[DFT (r2SCAN)] ruthenium monosilicide [Pm-3m], constant hydrostatic P = 4 GPa, tension ∥ [100], other σij relaxed, σ and ε referenced to the state under P alone: volume change at 1% tensile strain = 0.6 %, volume change at 2.5% tensile strain = 1.4 %, volume change at 5% tensile strain = 2.9 %, volume change at 7.5% tensile strain = 4.0 %